Compound; Space group; Theory; Result
SrPdZn2Si; Imm2; DFT (r2SCAN); "average volume of strontium atoms by Bader partitioning 18.3 Å³; average volume of palladium atoms by Bader partitioning 22.4 Å³; average volume of zinc atoms by Bader partitioning 17.6 Å³; average volume of silicon atoms by Bader partitioning 20.4 Å³"
Ca5Ge2As6; Pbam; r2SCAN shifted to the HSE06 gap; "refractive index n_a at 589 nm 3.68; n (E ∥ b, λ = 589 nm) 3.57; index of refraction along c at a wavelength of 589 nm 3.53"
NbAuGa2; No. 123; DFT (r2SCAN); "average Bader charge of Nb 0.95 e; average Bader charge of Au -1.04 e; average Bader charge of Ga 0.05 e"
AgV4S8; No. 216; DFT (r2SCAN); "N_4d(E_F) of Ag in states/(eV·Ag atom) 0.68; N_3d(E_F) of V in states/(eV·V atom) 1.20; N_3p(E_F) of S in states/(eV·S atom) 0.48"